Crystal, Symmetry, System, Theory, Remark, Result
beta-Si3N4, P63/m, "O on N's site next to a vacancy of N, charge -1, spin 1/2, on the N site with 3 Si at a mean 1.73 Å and the N site with 3 Si at a mean 1.74 Å, about Cs symmetry", r²SCAN on HSE06 geometries, -, net spin on all the N atoms 0.24 electrons; net spin on all the O atoms 0.03 electrons; net spin on all the Si atoms 0.73 electrons
the aqueous cleavage of the Sc-O bond of Sc(OH)2(H2O)-OSc(OH)2(H2O) (a cluster model of Sc2O3) by HF, -, "3 further explicit waters, etchant at 1 mol/L, a path on which the metal first binds the new group", r²SCAN-D4/SMD//B3LYP-D4, "this method missed its lab check; includes the metal's uptake of water; the metal may hold too few waters; forms with a further bridge, which can be much lower, were left out", "Gibbs energy of the reactant complex relative to the separated reactants (25 °C) -75.9 kJ/mol; Gibbs energy of the first transition state relative to the separated reactants (Sc-F forms, 25 °C) -47.0 kJ/mol; Gibbs energy of the first intermediate relative to the separated reactants (with the bond whole and a new group other than water on the metal, 25 °C) -116.8 kJ/mol; Gibbs energy of the second transition state relative to the separated reactants (2 H transfers, 25 °C) -85.4 kJ/mol; Gibbs energy of the second intermediate relative to the separated reactants (with the bond whole and a new group other than water on the metal, 25 °C) -81.0 kJ/mol; Gibbs energy of the third transition state relative to the separated reactants (Sc-O breaks, 25 °C) -68.4 kJ/mol"
amorphous TiO2 with 4.1 OH per 100 Å² of surface, -, "MoCl5 adsorbed on a full inhibitor layer of butylphosphonic acid (bound by BuPO3H2 + OH* → PC4H10O3* + H2O; 3.4 per nm²), 1.46 nm² supercell", transition-state theory on optB88-vdW//r²SCAN+rVV10, not checked against measurements; one patch of a glass that a learned potential made; with estimated vibrations, Arrhenius activation energy of molecular desorption (400 °C) 0.82 eV; log10 of the rate constant of molecular desorption in s⁻¹ (250 °C) 8.6; log10 of the rate constant of molecular desorption in s⁻¹ (400 °C) 10.4; log10 of the rate constant of molecular desorption in s⁻¹ (550 °C) 11.5
3C-CSi, "F-43m, #216", "(O(C) + Vac(Si)) complex, 3C polytype, charge 0, spin 1, about C3v symmetry, nucleus: Si with 4 C at 1.88 to 1.89 Å, 4.66 Å from the atom with the most spin, mean of 6 alike", PBEsol on HSE06 geometries, -, net spin on the atom (in its Voronoi cell) 0.005 electrons
Nb6Sn6Y, "P6/mmm, #191", DFT-r2SCAN optimised crystal structure, r²SCAN + SOC, -, mean Fermi velocity 4.91 ×10⁵ m/s
surface reaction H2O_ads → OH_ads + H_ads on single-crystal W(110), -, -, RPBE//rev-vdW-DF2, -, activation barrier from the adsorbed reactant 0.61 eV; energy of the transition state relative to the gas-phase reactant 0.28 eV
NbOI2 monolayer (NbOI2 structure type), -, relaxed from a polar start, r²SCAN, not checked against measurements, calculated band gap 1.18 eV
single gas-phase pair of neutral Mg and Ti atoms, -, "state: lowest found, energy reference: free atoms", scalar-relativistic r²SCAN, not checked against measurements, interaction energy (0.45 Å apart) 815.4 eV; interaction energy (0.5 Å apart) 596.2 eV; interaction energy (0.6 Å apart) 343.6 eV; interaction energy (0.7 Å apart) 217.3 eV
transformation of Ta(O)(OH)2(OTa(O)(OH)2) into Ta(O)(OH)2(OC(O)(CH3)) by aqueous CH3COOH with release of Ta(O)(OH)3, -, "in pure water, 1 M undissociated molecules, continuum solvation only", LC-ωPBE-D3(BJ)/SMD//B3LYP-D4, checked against only a few measurements, Gibbs energy of reaction at 25 °C 28.1 kJ/mol
Cu4KSe3, "P4/mmm, #123", DFT-r2SCAN optimised crystal structure, LAK + Boltzmann transport with a constant mean free path, the same calculation in r2SCAN missed its lab check; so anisotropic that a polycrystal's value can lie far from the mean, apparent carrier density from the size of the mean Hall coefficient at 295 K 0.641 ×10²² cm⁻³; Hall mobility at 295 K per nm of mean free path 3.02 cm²/(V s)
fluorine interstitial (F_i) in a-In-Ga-Zn-O with In:Ga:Zn = 3:2:1, -, "fluoride site at q = -1, F–In bond lengths 2.17 and 2.17 Å, Fermi level at the CBM, referenced to ½F2", HSE06, a learned potential made the glass; not checked against measurements; one site in one model, formation energy (charge -1) -3.43 eV
amorphous InGaZnO4 of low density (4.75 g/cm³), -, "O atom (neighbours In at 2.10 Å (which has 5 O), In at 2.11 Å (5 O), In at 2.14 Å (4 O); 2.19 Å from the defect) at an O vacancy holding one H (charge -1; as H on metal; the missing O was bonded to 3 In; nearest metals In at 2.0 Å, In at 2.2 Å, In at 2.3 Å, Ga at 3.2 Å and Zn at 3.6 Å)", HSE06 on r²SCAN geometries, "such values missed their lab check; a learned potential made the glass; it may ionize in a larger cell; metals trap two of the electrons, and in HSE06 such forms are almost never as stable as charge +1", quadrupole coupling C_Q of ¹⁷O 3.88 MHz; field-gradient asymmetry η 0.44
clean monoclinic ZrO2(-111) surface, -, "F atom (bonded to Zr of the surface; one of 2 alike) of reacted NF3 (split into NO (with O from the slab, with no bond to the surface) and 3 × F (on Zr)), surface concentration Γ = 0.75 nm⁻²", PBEsol ΔSCF on r²SCAN+rVV10 geometries, "its lab check passed, but had no case like this; other products may be lower", "core-level F 1s binding energy (from the vacuum level of the adsorbate-free surface, calibrated to one measured line) 689.37 eV"
a-GaZnO (Ga:Zn = 1:2), -, "O atom (neighbours Ga at 1.85 Å (which has 4 O), Zn at 1.94 Å (4 O), Zn at 2.08 Å (4 O), Zn at 2.24 Å (4 O); 2.65 Å from the defect) at interstitial H (charge -1; as H on metal; nearest metals Zn at 1.6 Å, Zn at 1.7 Å, Zn at 2.9 Å, Ga at 3.0 Å and Zn at 3.2 Å)", r²SCAN, such values missed their lab check; a learned potential made the glass; usually not the lowest form at this charge, quadrupole coupling C_Q of ¹⁷O -2.68 MHz; field-gradient asymmetry η 0.61
Ga2O3 in the amorphous state, -, "Ga atom (bonded to 5 O; 3.85 Å from the defect) at an O vacancy (charge 0; the missing O was bonded to 3 Ga; nearest metals Ga at 1.7 Å, Ga at 1.9 Å, Ga at 3.1 Å, Ga at 3.2 Å and Ga at 3.7 Å)", HSE06 on r²SCAN geometries, such values missed their lab check; a learned potential made the glass; includes a lasting rearrangement of the glass, quadrupole coupling C_Q of ⁷¹Ga 9.4 MHz
aqueous cleavage of the Hf-O bond of Hf(OH)3-OY(OH)2(H2O) (a cluster model of doped or mixed HfO2) by HF with H3O⁺, -, "1 M pre-complexed etchant, +3 explicit H2O, new metal-ligand bond forms first", ωB97M-V/SMD//B3LYP-D4, "this method missed its lab check; the change with temperature is unreliable; the metal has fewer neighbors than in many solids, so may react far more easily than its film; the metal may hold too few waters; ωB97M-V's barriers on metals are below measured ones; forms with a further bridge, which can be much lower, were left out", "Gibbs energy barrier at 80 °C (largest rise from the reactants or any minimum reached first) 50.6 kJ/mol; log10 of the Eyring rate per bond in s⁻¹ (80 °C, 1 mol/L of preassociated etchant) 5.4"
gaseous Rh(Me-amd)(C2H4)2, -, "Me-amd: N,N'-dimethylacetamidinato", PBE0-D3(BJ), -, dipole moment 2.42 D; HOMO energy -5.70 eV; calculated HOMO-LUMO gap 4.93 eV; zero-point energy 629.8 kJ/mol; standard entropy at 298 K 513 J/(mol K); harmonic wavenumber of the strongest infrared band 1568 cm-1
AuSbTl, "Pna21, #33", r2SCAN-optimized geometry with lattice parameters c < a < b, r²SCAN + Boltzmann transport with a constant mean free path, "this method missed its lab check; without dispersion, so weakly bound layers or chains may lie too far apart; the bands' parts of the mean Hall coefficient nearly cancel, so unequal scattering could change even its sign; so anisotropic that a polycrystal's value can lie far from the mean", apparent carrier density from the size of the mean Hall coefficient at 295 K 0.322 ×10²² cm⁻³; Hall mobility at 295 K per nm of mean free path 2.90 cm²/(V s)
bare Mo(110) surface, -, "O atom (bonded to C, and to 2 Mo of the surface) of intact adsorbed RuCpEt(CO)2, surface concentration Γ = 0.89 nm⁻²", r²SCAN+rVV10, -, bond length O-C 1.34 Å; shortest bond length O-Mo (to the surface) 2.19 Å; longest bond length O-Mo (to the surface) 2.25 Å; height above the adsorbate-free surface's top heavy atom 1.8 Å
gas-phase dissociation pyrazole → C3H3N2 (SMILES C1=C[N]N=C1) + H, -, -, ωB97M-V//ωB97X-D3(BJ), not checked against measurements, bond dissociation energy at 0 K 4.65 eV
the reaction NH* → H* + N* on Ru(10-11), -, -, optB88-vdW//rev-vdW-DF2, the same calculation in rev-vdW-DF2 missed its lab check, activation barrier from the adsorbed reactant 1.25 eV
"OH-terminated SiO2(101) (α-cristobalite, single silanols, 4.9 OH nm⁻²)", -, "etch step (*O)3SiF + CH3F(g) → (*O)2SiF2 + *OCH3 (CH3F breaking the Si-O back bond), 1.63 nm² surface cell", r²SCAN+rVV10, -, calculated gap of the thin slab with its surface states (before the step) 6.68 eV; calculated gap of the thin slab with its surface states (at the transition state) 3.06 eV; calculated gap of the thin slab with its surface states (with the products adsorbed) 6.11 eV
F–Si(111) (one Si–F bond per top-layer atom), -, "Cl atom (in Cl3Hf; bonded to Hf; one of 3 alike) of reacted HfCl4 (split into Cl3FHf (with F from the slab, on F) and Cl (on Si)), surface concentration Γ = 0.87 nm⁻²", PBEsol ΔSCF on r²SCAN+rVV10 geometries, "its lab check passed, but had no case like this; an idealized termination; other products may be lower", "core-level Cl 2p3/2 binding energy (from the vacuum level of the adsorbate-free surface, calibrated to one measured line) 205.13 eV"
a free-standing (111) film of 5 cation layers cut from polar orthorhombic (Pca21) Hf0.5Zr0.5O2, -, "polar axis c, Hf and Zr in alternate planes, at +1.5% biaxial strain, bare", r²SCAN+rVV10, not checked against measurements, "in-plane stress along the cell's 7.25 Å edge (of the equally strained bulk crystal, positive if tensile) 5.01 GPa; in-plane stress perpendicular to the cell's 7.25 Å edge (of the equally strained bulk crystal, positive if tensile) 5.42 GPa; in-plane shear stress magnitude along the cell's 7.25 Å edge (of the equally strained bulk crystal) 0.53 GPa"
amorphous oxide with a metal composition of In:Ga:Zn = 2:1:2, -, "Zn atom (bonded to 5 O at 1.94 to 2.47 Å), sample 1, generated by quenching, no defect introduced", r²SCAN with semicore states, such values missed their lab check; a learned potential made the glass, quadrupole coupling C_Q of ⁶⁷Zn 44.7 MHz
the gas-phase dissociative ionization e⁻ + IF3 → IF2 + F⁺ + 2 e⁻, -, -, CCSD(T)//ωB97X-D3(BJ), not checked against measurements, thermochemical threshold energy at 0 K 20.42 eV
interstitial Al in densified vitreous SiO2, -, "for q = +1, averaged over cells with only the lowest-energy site of each counted", r²SCAN, this method missed its lab check; the glass is a bond-switching model, distance from Al to its nearest atom 1.70 Å
reaction Ru(CH3C(O)CC(CH3)O)(acac)2* → Ru(acac)2* + CH3C(O)CC(CH3)O* on Al-terminated RuAl(100), -, acac: acetylacetonate, RPBE//rev-vdW-DF2, "close to its periodic image, so may depend on the cell's size", activation barrier from the adsorbed reactant 0.34 eV
N in the core of the Σ13 (431)[-111] STGB in FCC Cu, -, "interstitial, 3.07 solute atoms/nm²", PBEsol + Landauer transport, the same calculation in r2SCAN missed its lab check on pure metals' clean boundaries; the solute changed the boundary's structure; may not be converged, specific resistance added to the clean boundary's 0.433 fΩ m²; specific resistance 0.574 fΩ m²; mean electron reflection probability 39.9 %; Landauer conductance per area 0.6956 ×10¹⁵ S/m²
Bi-doped monoclinic ZrO2 (P21/c) with Bi on 18.8% of cation sites and charge-compensating vacancies on 4.69% of O sites, -, "zero pressure, one Zr26Bi6O61 SQS", PBEsol, not checked against measurements, shortest edge of the pseudocubic cell 5.215 Å; middle edge of the pseudocubic cell 5.278 Å; longest edge of the pseudocubic cell 5.362 Å
the aqueous cleavage of the Ge-Ge bond of GeH2(GeH3)-GeH3 (a cluster model of germanium) by acid hydrolysis with H3O⁺, -, "3 further explicit waters, etchant at 1 mol/L, direct path with no adduct", LC-ωPBE-D3(BJ)/SMD//B3LYP-D4, this method missed its lab check; ωB97M-V's barriers for Ge and SiGe are far above those from measured etch rates, "Gibbs energy barrier at 25 °C (largest rise from the reactants or any minimum reached first) 201.2 kJ/mol; log10 of the Eyring rate per bond in s⁻¹ (25 °C, 1 mol/L of etchant) -22.5"
Si–N bond cleavage by F⁻ in the silicon nitride cluster model SiF3-N(SiH3)2 in aqueous solution, -, "with 3 extra explicit water molecules and 1 M etchant, via an associative route", ωB97M-V/SMD//B3LYP-D4, this method missed its lab check, electronic energy of the fourth transition state relative to the separated reactants (Si-N breaks) -110.2 kJ/mol; electronic energy of the product complex relative to the separated reactants -124.2 kJ/mol